rock-salt calcia [Fm-3m], In-on-Ca substitution (In<sub>Ca</sub>), sublattice concentration 1/27 by DFT-LDA -> total magnetic moment per cell 0.986 μ_B, maximum site-projected spin moment 0.289 μ_B
Bi2O2Se [I4/mmm], Ru substituting for Bi, 6.25% Ru by PBEsol+SOC (remark: doubtful: the moment doesn't fit the electron count, so bands are partly filled on this k-mesh) -> total magnetic moment per cell 3.692 μ_B, maximum site-projected spin moment 2.706 μ_B, maximum on-site orbital magnetic moment (absolute value) 0.185 μ_B
Ti2Pd2GaBi [I-42d], neutral Ti-on-Pd antisite, 24-atom cell by r2SCAN meta-GGA (remark: doubtful: the moment doesn't fit the electron count, so bands are partly filled on this k-mesh) -> total magnetic moment per cell 4.332 μ_B, maximum site-projected spin moment 1.246 μ_B
Li<sub>2</sub>SrSiO<sub>4</sub> (lithium strontium orthosilicate) [I-42m], neutral Si-site vacancy (V<sub>Si</sub>), 32 atoms/cell by PBEsol+SOC -> total magnetic moment per cell 4 μ_B, maximum site-projected spin moment 0.683 μ_B, maximum on-site orbital magnetic moment (absolute value) 0.011 μ_B
Mo<sub>2</sub>VTiO<sub>6</sub> [R3], Hf-on-Ti substitution (Hf<sub>Ti</sub>), sublattice concentration 1/4 by r2SCAN+rVV10 (remark: doubtful) -> total magnetic moment per cell 5.999 μ_B, maximum site-projected spin moment 1.882 μ_B
ordered Ga<sub>0.5</sub>Al<sub>0.5</sub>Te<sub>0.375</sub>Se<sub>0.625</sub> [P3m1], P-on-Se substitution (P<sub>Se</sub>) (site 2 of 5), sublattice concentration 1/20 by r2SCAN+D3(BJ) (remark: doubtful: the moment doesn't fit the electron count, so bands are partly filled on this k-mesh) -> total magnetic moment per cell 0.778 μ_B, maximum site-projected spin moment 0.158 μ_B
CaSiN<sub>2</sub> (calcium silicon nitride) [Pna2<sub>1</sub>], Ge-on-N substitution (Ge<sub>N</sub>) (site 2 of 2), sublattice concentration 1/16 by BLYP -> total magnetic moment per cell 1 μ_B, maximum site-projected spin moment 0.295 μ_B
PbSrBa<sub>2</sub>Se<sub>4</sub> [P2/m], neutral Ba-site vacancy (V<sub>Ba</sub>) (site 2 of 2), 32 atoms/cell by DFT-LDA -> total magnetic moment per cell 0.003 μ_B, maximum site-projected spin moment 0.000 μ_B
ZnCu<sub>2</sub>GeTe<sub>4</sub> [I-4], vanadium-on-Ge substitution, sublattice concentration 1/4 by DFT-LDA (remark: doubtful: the moment doesn't fit the electron count, so bands are partly filled on this k-mesh) -> total magnetic moment per cell 1.107 μ_B, maximum site-projected spin moment 1.506 μ_B
CsTe [Pbam], Ba-on-Cs substitution (Ba<sub>Cs</sub>), 12.5% Ba doping by r2SCAN meta-GGA -> total magnetic moment per cell 1 μ_B, maximum site-projected spin moment 0.158 μ_B
KAt (potassium astatide) [Fm-3m], neutral At-site vacancy (V<sub>At</sub>), 32 atoms/cell by r2SCAN+D3(BJ) -> total magnetic moment per cell 0.998 μ_B, maximum site-projected spin moment 0.025 μ_B
chalcopyrite CdGeP2 [I-42d], Zr substituting for Cd, 1 in 16 by N12 -> total magnetic moment per cell 1.987 μ_B, maximum site-projected spin moment 0.682 μ_B
Hf3ZrS7Se [Pm], Nb substituting for Hf (site 2 of 3), 1 in 6 by r2SCAN+D3(BJ) (remark: doubtful) -> total magnetic moment per cell 1 μ_B, maximum site-projected spin moment 0.604 μ_B
InTlCu<sub>2</sub>S<sub>4</sub> [I-4], Sn-on-Tl substitution (Sn<sub>Tl</sub>), sublattice concentration 1/4 by DFT-LDA (remark: doubtful) -> total magnetic moment per cell 0.358 μ_B, maximum site-projected spin moment 0.061 μ_B
ceria (cerium(IV) oxide), neutral Ce-site vacancy (V<sub>Ce</sub>), 48 atoms/cell by DFT (PBEsol) -> total magnetic moment per cell 4 μ_B, maximum site-projected spin moment 0.357 μ_B
GdMg<sub>3</sub> [Fm-3m], neutral Mg-site vacancy (V<sub>Mg</sub>) (next to 4 Gd and 4 Mg), 32 atoms/cell by DFT (PBEsol) (remark: not the ground state; doubtful) -> total magnetic moment per cell 57.87 μ_B
orthorhombic cadmium diphosphide, Ni-on-P substitution (Ni<sub>P</sub>) (site 2 of 2), sublattice concentration 1/16 by PBEsol+U (remark: doubtful) -> total magnetic moment per cell 1 μ_B
CdFrCl<sub>3</sub> [Pm-3m], neutral Fr-site vacancy (V<sub>Fr</sub>), 40 atoms/cell by r2SCAN meta-GGA (remark: doubtful) -> total magnetic moment per cell 1 μ_B
TiSnS4 [P3m1], neutral Sn vacancy (site 2 of 2), 36-atom cell by Hartree-Fock (remark: doubtful: the moment doesn't fit the electron count, so bands are partly filled on this k-mesh) -> total magnetic moment per cell 1.5 μ_B, maximum site-projected spin moment 0.484 μ_B
W3MoS2Se6 [P-6m2], neutral Mo interstitial, 36-atom cell by DFT (PBEsol) (remark: doubtful) -> total magnetic moment per cell 0.000 μ_B
gamma-GaSe [R3m], V substituting for Ga (site 2 of 2), 7.14% V by DFT-LDA -> total magnetic moment per cell 2 μ_B, maximum site-projected spin moment 2.237 μ_B
Mg2ScTaO6 [R3], Zr substituting for Sc, 1 in 4 by mBEEF -> total magnetic moment per cell 0.999 μ_B, maximum site-projected spin moment 0.208 μ_B
LiAgCl2 [I-42d], Se substituting for Cl, 1 in 16 by SCAN+rVV10 -> total magnetic moment per cell 1.001 μ_B, maximum site-projected spin moment 0.294 μ_B
zinc aluminate spinel, As-on-Zn substitution (As<sub>Zn</sub>), sublattice concentration 1/4 by r2SCAN meta-GGA -> total magnetic moment per cell 1 μ_B, maximum site-projected spin moment 0.281 μ_B
YNaPO<sub>4</sub>F [C2/m], Ca-on-Y substitution (Ca<sub>Y</sub>), sublattice concentration 1/4 by r2SCAN meta-GGA -> total magnetic moment per cell 1 μ_B, maximum site-projected spin moment 0.126 μ_B
InGaZnO<sub>4</sub> (indium gallium zinc oxide) [Cmcm], Mg-on-In substitution (Mg<sub>In</sub>), sublattice concentration 1/4 by DFT (PBEsol) (remark: doubtful) -> total magnetic moment per cell 0.202 μ_B, maximum site-projected spin moment 0.076 μ_B
chalcopyrite silver gallium diselenide [I-42d], Fe-on-Ga substitution (Fe<sub>Ga</sub>), 25% Fe doping by DFT-LDA (remark: doubtful: the moment doesn't fit the electron count, so bands are partly filled on this k-mesh) -> total magnetic moment per cell 4.869 μ_B, maximum site-projected spin moment 3.599 μ_B
Ag<sub>2</sub>SrSeTe [P3m1], neutral Se on the Ag site (Se<sub>Ag</sub>) (next to 3 Ag, 3 Se and 1 Te), 30 atoms/cell by TPSSh (remark: doubtful) -> total magnetic moment per cell 0.001 μ_B, maximum site-projected spin moment 0.005 μ_B
ordered Mg<sub>0.25</sub>Cd<sub>0.5</sub>Zn<sub>0.25</sub>O [Cm], neutral Cd-site vacancy (V<sub>Cd</sub>) (site 4 of 4), 32 atoms/cell by r2SCAN meta-GGA -> total magnetic moment per cell 2 μ_B, maximum site-projected spin moment 0.424 μ_B
Ni8Al [I4/mmm], neutral Ni vacancy (next to 2 Al and 10 Ni), 27-atom cell by HISS -> total magnetic moment per cell 17.35 μ_B, maximum site-projected spin moment 0.929 μ_B
MgAg2TiSe4 [I-4], neutral Ti-on-Mg antisite, 32-atom cell by TASK -> total magnetic moment per cell 2 μ_B, maximum site-projected spin moment 1.505 μ_B
AgCa<sub>2</sub>LiCl<sub>6</sub> [R3], neutral Ca-site vacancy (V<sub>Ca</sub>) (site 2 of 2), 30 atoms/cell by PBEsol+SOC (remark: doubtful: the moment doesn't fit the electron count, so bands are partly filled on this k-mesh) -> total magnetic moment per cell 1.893 μ_B, maximum site-projected spin moment 0.318 μ_B, maximum on-site orbital magnetic moment (absolute value) 0.075 μ_B